Calculated properties

Within PBEsol, purple plague (Al2Au) (Fm-3m) is found to have a lowest optical-branch frequency at the BZ center (negative for an imaginary mode) of 228.6 cm-1, an EPC constant λ of 0.331 and an electron MFP at 300 K of 18.60 nm.
cubic F6K2Si (at p = 3 GPa) was studied in PBEsol, where its lowest optical-branch frequency at the BZ center (negative for an imaginary mode) equals 91.82 cm-1, its average κL at 300 K equals 2.115 W/(m K) and its mean κ_lat of the monoisotopic crystal at T = 300 K equals 2.122 W/(m K).